Simulation summary

At the r²SCAN level, Ti-substituted Pca2₁ Hf<sub>0.5</sub>Zr<sub>0.5</sub>O<sub>2</sub>, 18.8% of cation sites (stress-free, one Hf<sub>13</sub>Zr<sub>13</sub>Ti<sub>6</sub>O<sub>64</sub> SQS, monodomain, 1 = long axis, 3 = polarization direction with fluorite as the nonpolar reference) (remark: not checked against measurements) shows an elastic stiffness constant C<sub>11</sub> of 181 GPa, an elastic stiffness constant C<sub>22</sub> of 354 GPa, an elastic stiffness constant C<sub>33</sub> of 347 GPa, an elastic stiffness constant C<sub>23</sub> of 101 GPa, an elastic stiffness constant C<sub>13</sub> of 24 GPa and an elastic stiffness constant C<sub>12</sub> of 60 GPa.
At the r²SCAN level, the H-Al pair (H<sub>i</sub>–Al<sub>Ti</sub>) in anatase TiO<sub>2</sub> (charge 0, C1 symmetry, local vibrational mode: the highest of 2, mainly a stretch of O-H) shows a harmonic frequency shift on replacing the defect's hydrogen with deuterium of -976.7 cm^-1, a harmonic H/D frequency ratio with the defect's H replaced by D of 1.375 and a Δω<sub>harm</sub> (¹⁶O → ¹⁸O at an O site 0.98 Å from the defect H) of -11.1 cm^-1.
According to rev-vdW-DF2//r2SCAN+rVV10, the reaction N-H* + butanal → N-(butanal·H)* on OH/NH-covered β-Si<sub>3</sub>N<sub>4</sub>(0001), with 6.0 OH nm⁻² and 6.0 NH nm⁻² (1.50 nm² supercell) (remark: r2SCAN+rVV10 missed its lab check on barriers; a lower path may exist; the slab has a lower form) has a reaction barrier from the adsorbed state of 2.22 eV and a transition-state energy relative to the separated reactants of 1.53 eV.
According to CCSD(T)//ωB97X-D3(BJ), the gas-phase electron-impact dissociative ionization SnH(OH)3 + e⁻ → OH⁺ + SnH(OH)2 + 2e⁻ (remark: not checked against measurements) has a reaction threshold energy from thermochemistry at 0 K of 16.93 eV.
According to r2SCAN+rVV10, the initially bare amorphous InGaZnO<sub>4</sub> surface at hydrogen coverage of 12.0 atoms nm⁻² (1.16 nm² surface cell) (remark: a rebuilt layer, which a real surface needn't reach; from a provisional projection; one patch of a glass that a learned potential made) has an average ICOHP per intact Ga–O backbond prior to modification, for raised surface Ga coordinated to 1 added H of -6.46 eV and an average ICOHP of the intact Ga–O back bonds after modification for a lifted surface Ga atom bonded to 1 added H of -5.47 eV.
According to transition-state theory on HSE06-D3(BJ)//r2SCAN+rVV10 (no better than guessing on published processes), the initial uptake of tricarbonyl(trimethylenemethane)ruthenium after the inhibitor ethanol (100 Pa; a full layer wherever it stays) on Cu with native oxide, represented by Cu<sub>2</sub>O(100) bearing 5.6 bridging OH/nm², compared to a-SiO<sub>2</sub> bearing 4.1 OH/nm² (10 Pa precursor partial pressure) (remark: r2SCAN+rVV10 missed its lab check on sticking probabilities; first steps on ideal surfaces, not a film's selectivity; one patch of a glass that a learned potential made; the limits are for a further step that takes 1 s or no time; the reference surface relaxed to a lower form; the slab has a lower form; this approach missed its lab check on selectivity; uptake on oxidised Cu may be too low) has a lower bound of log10 of the oxidized-Cu-to-SiO<sub>2</sub> uptake-rate ratio at 250 °C of -37.5, a lower bound of log10 of the oxidized-Cu-to-SiO<sub>2</sub> uptake-rate ratio at 350 °C of -31.3, an upper limit of log10 of the uptake rate on oxidised Cu over that on SiO<sub>2</sub> at 250 °C of -35.2 and an upper limit of log10 of the uptake rate on oxidised Cu over that on SiO<sub>2</sub> at 350 °C of -27.4.
According to rev-vdW-DF2//PBE0-D3(BJ), the gas-phase reaction PtCl2(CO)2 → PtCl(CO)2 + Cl (remark: not checked against measurements) has a reaction enthalpy Δ<sub>r</sub>H at T = 298 K of 324.4 kJ mol⁻¹.
At the r2SCAN+rVV10 on rev-vdW-DF2 geometries level, an ordered monolayer of the alcohol C8H18O (R-OH → RO* + H*, R = octyl, H* on a surface anion) on HfO<sub>2</sub>(-111) (monoclinic, clean surface) (4.58 molecules/nm², 2 per cell) (remark: not checked against measurements; protons moved, so the layer isn't quite the equation's product) shows a reaction energy per molecule relative to the uncoated surface and gas-phase molecules (negative = favorable) of -2.11 eV.
At the r²SCAN level, Al on Ti's site in amorphous TiN (mean over sites) (remark: not checked against measurements; a learned potential made the glass) shows a substitution energy with bulk Al and bulk Ti as reference states of 1.39 eV.
At the LDA level, AbA-BcB-CbC-AcA-stacked 4-layer MoS<sub>2</sub> (site order: bottom to top, uppercase = anion) (remark: not checked against measurements) shows an a (fixed at the monolayer value) of 3.120 Å, a potential step (top vacuum minus bottom vacuum) of 0.0 mV and an out-of-plane polarization P_2D (positive upward) of 0.000 pC/m.
According to harmonic transition-state theory on RPBE//rev-vdW-DF2, the reaction MoCl<sub>5</sub>* + Si* → MoCl<sub>4</sub>* + SiCl* on Si-terminated Mo<sub>5</sub>Si<sub>3</sub>(110) (remark: further bonds break past the saddle) has a common logarithm of the rate constant of the forward reaction in s⁻¹ per site, at 200 °C and unit coverages of 1.9, a common logarithm of the rate constant of the forward reaction in s⁻¹ per site, at 300 °C and unit coverages of 3.9 and a common logarithm of the rate constant of the forward reaction in s⁻¹ per site, at 400 °C and unit coverages of 5.2.
At the r²SCAN level, the Ge-Al pair (Ge<sub>Si</sub>–Al<sub>Si</sub>) in alpha-quartz SiO<sub>2</sub> (charge -1, C1 symmetry, atom: the defect's Al, with 4 O as neighbours) shows an on-site IFC along the stiffest principal axis (rest of the lattice fixed) of 34.4 eV/Å², an on-site force constant along the intermediate principal axis (all other atoms fixed) of 30.6 eV/Å² and a smallest eigenvalue of the on-site force-constant matrix with all other atoms held fixed of 28.4 eV/Å².